{"compound": "monoclinic CsCe(BO3)(CO3)", "space_group": "No. 9", "method": "r2SCAN+rVV10", "net moment [μB/atom]": 0.00}
{"compound": "monoclinic thallium indium tantalum sulfide Tl2InTaS5", "space_group": "No. 4", "method": "r²SCAN", "net moment [μB/atom]": 0.00}
{"compound": "orthorhombic gadolinium scandium oxide GdSc3O6", "space_group": "No. 54", "method": "r²SCAN", "net moment [μB/atom]": 0.00}
{"compound": "VNiSi2", "space_group": "I4/mmm", "method": "r²SCAN", "net moment [μB/atom]": 0.18}